According to r2SCAN on HSE06 geometries, a vacancy next to substitutional C in Si (charge +1, spin 1/2, about C3v symmetry, nucleus: Si with 1 C at 1.91 Å and 3 Si at 2.38 to 2.41 Å, 1.91 Å from the atom with the most spin, mean of 3 alike) (remark: sensitive to the k-mesh; the isotropic part lacks core polarization) has a ²⁹Si a_iso of 29.6 MHz and an anisotropic part b of the silicon-29 hyperfine interaction (where A∥ = a + 2b) of 0.87 MHz.